First-principles data

CaPb4Se5 (I4/m) by r2SCAN+rVV10 with the gap of HSE06, with independent particles -> imaginary refractive index k of the film at 365 nm 3.49, real part of the film's complex refractive index at 365 nm 3.96
Pb3Se2S (P6_3/mmc) by r2SCAN+rVV10 with the gap of HSE06, with independent particles -> imaginary refractive index k of the film at 365 nm 3.81, real part of the film's complex refractive index at 365 nm 3.84
Co2Si3Se3 (R-3) by r2SCAN+rVV10 with the gap of HSE06, with independent particles -> imaginary refractive index k of the film at 365 nm 2.23, real part of the film's complex refractive index at 365 nm 4.57
AlB2-type NbB2 by r2SCAN, with independent particles -> imaginary refractive index k of the film at 365 nm 1.83, real part of the film's complex refractive index at 365 nm 1.79
Ni5O8 (C2/m) by r2SCAN+U with the gap of HSE06, with independent particles -> imaginary refractive index k of the film at 365 nm 1.69, real part of the film's complex refractive index at 365 nm 3.62
ScOs2B (Cmcm) by r2SCAN, with independent particles -> imaginary refractive index k of the film at 365 nm 2.77, real part of the film's complex refractive index at 365 nm 3.76
RuAsSe (P21/c) by r2SCAN+rVV10 with the gap of HSE06, with independent particles -> imaginary refractive index k of the film at 365 nm 2.13, real part of the film's complex refractive index at 365 nm 4.86
MgV6O15 (Cm) by r2SCAN, with independent particles -> imaginary refractive index k of the film at 365 nm 0.53, real part of the film's complex refractive index at 365 nm 2.76
Li2MgCdBi2 (P-4m2) by r2SCAN+rVV10 with the gap of HSE06, with independent particles -> imaginary refractive index k of the film at 365 nm 2.29, real part of the film's complex refractive index at 365 nm 4.12
Ga2Te5 (I4/m) by r2SCAN+rVV10 with the gap of HSE06, with independent particles -> imaginary refractive index k of the film at 365 nm 3.20, real part of the film's complex refractive index at 365 nm 3.16
Sc3Ru4Sn (P4/mmm) by r2SCAN, with independent particles -> imaginary refractive index k of the film at 365 nm 2.58, real part of the film's complex refractive index at 365 nm 3.52
MnAlSi (Fdd2) by r2SCAN+rVV10 with the gap of HSE06, with independent particles -> imaginary refractive index k of the film at 365 nm 2.43, real part of the film's complex refractive index at 365 nm 4.04
tetragonal perovskite SrTcO3 by r2SCAN with the gap of HSE06, with independent particles -> imaginary refractive index k of the film at 365 nm 1.53, real part of the film's complex refractive index at 365 nm 3.65
Li2Ti4O9 (P3c1) by r2SCAN with the gap of HSE06, with independent particles -> imaginary refractive index k of the film at 365 nm 0.00, real part of the film's complex refractive index at 365 nm 2.51
W2ReC3 (R32) by r2SCAN, with independent particles -> imaginary refractive index k of the film at 365 nm 2.53, real part of the film's complex refractive index at 365 nm 3.87
Mn4Si7 (P-4c2) by r2SCAN+rVV10 with the gap of HSE06, with independent particles -> imaginary refractive index k of the film at 365 nm 1.39, real part of the film's complex refractive index at 365 nm 3.77